Simulation summary

Within DD-PBE0 on HSE06 geometries, a Cu-on-Al substitution in sapphire (alumina) (charge -1, spin 1/2, about C1 symmetry, nucleus: Al with 6 O at 1.84 to 2.00 Å, 2.77 Å from the atom with the most spin) is found to have a quadrupole coupling eQVzz/h of ²⁷Al of 1.84 MHz and a net spin on the atom (in its Voronoi cell) of -0.001 electrons.
A C-on-Al substitution in wurtzite aluminum nitride in P6_3mc (charge 0, spin 1/2, about Cs symmetry, nucleus: Al with 4 N at 1.87 to 1.94 Å, 2.62 Å from the atom with the most spin, mean of 2 alike) was studied in PBEsol on HSE06 geometries, where its quadrupole coupling eQVzz/h of ²⁷Al equals 4.05 MHz and its net spin on the atom (in its Voronoi cell) equals 0.032 electrons.